* hexagonal Al1 Pb1 Zr4 [P6̄m2], Hf_Zr (next to 2 Al, 3 Pb and 6 Zr), 1 in 24: DFT-PBEsol density of states N(E) averaged over approximately E_F ± 0.4 eV 0.771 states/eV per atom
* Ta2VN3 [P-6]: r2SCAN+rVV10 density of states N(E) averaged over approximately E_F ± 0.4 eV 0.247 states/eV per atom
* hexagonal N2 W1 Zr1 [P6̄], Bi_Zr (3-fold site), 16.7% Bi: DFT-PBE density of states N(E) averaged over approximately E_F ± 0.4 eV 0.205 states/eV per atom
* cubic Mo1 Ta1 [Pm3̄m], Nb_Ta, 1 in 16: DFT-PBEsol density of states N(E) averaged over approximately E_F ± 0.4 eV 0.677 states/eV per atom
* Cr3Si-type trimolybdenum silicide: DFT-PBEsol density of states N(E) averaged over approximately E_F ± 0.4 eV 0.498 states/eV per atom
* trigonal Al2 C4 Ta3 Ti3 [P3m1]: DFT-r2SCAN density of states N(E) averaged over approximately E_F ± 0.4 eV 0.331 states/eV per atom
* 3R-calcium disilicide, V_Si×, under -1.2% of biaxial strain in the (0001) plane, 48-atom cell: DFT-PBE (remark: doubtful: the average over energy may be far from the value at the Fermi level itself, and can even change the other way) density of states N(E) averaged over approximately E_F ± 0.4 eV 0.283 states/eV per atom
* ZrVSi [P4/nmm], neutral V vacancy, 24-atom cell: DFT (LDA) density of states N(E) averaged over approximately E_F ± 0.4 eV 0.701 states/eV per atom
* alpha-elemental gallium, under +2.4% of biaxial strain in the (100) plane: DFT-PBE density of states N(E) averaged over approximately E_F ± 0.4 eV 0.261 states/eV per atom
* hexagonal In1 Lu1 Pd1 [P6̄2m], Sn_In, 11.1% Sn: DFT-r2SCAN density of states N(E) averaged over approximately E_F ± 0.4 eV 0.505 states/eV per atom
* trigonal Al3 In3 N4 P2 [P3m1]: rSCAN density of states N(E) averaged over approximately E_F ± 0.4 eV 0.064 states/eV per atom
* Ta3Mo3N4 [P4mm], O substituting for N (site 4 of 4), 12.5% O: DFT-PBE density of states N(E) averaged over approximately E_F ± 0.4 eV 0.345 states/eV per atom